First-principles data

compound; symmetry; theory; calculated band gap [eV]
F5H4Na; I4_1/a; GGA-PBE; 7.34